DFT results

r2SCAN on r2SCAN+rVV10 geometries gives an F atom (bonded to Zr; accepting an H bond from O; one of 3 alike) of intact adsorbed ZrF4 on hydroxyl-terminated α-Al2O3(0001) at a bridging OH coverage of 15.3 nm⁻² (coverage = 0.73/nm2) an initial-state Bader charge of F (no core hole) of -0.74 e, a F Bader charge (core-hole state, incl. hole charge) of 0.01 e and a gain in QTAIM electron population of the adsorbate due to the core hole (exaggerates the charge transfer) of 0.15.
DFT (PBEsol) predicts that randomly placed Al atoms on Mo sites in Mo2N (dimolybdenum nitride) (space group I4_1/amd, no. 141) (6.2 defects per 100 lattice sites, i.e. 9% of the Mo sublattice) (remark: the perfect host distorts too; even the perfect host changes shape in PBEsol, so it may not keep this structure) has a density of states at the Fermi level of 0.53 states/(eV atom).